DFT results

* Cd4SeTe3 [Pm, monoclinic]: GGA-PBEsol volume 32.8 Å³ per atom